[r²SCAN+rVV10] cubic Gd2O3(110) on a cubic Na2S(110) substrate: work of separation per unit area = 0.79 J/m^2, shortest film–substrate distance = 2.18 Å, interface dipole (ID) = -0.35 eV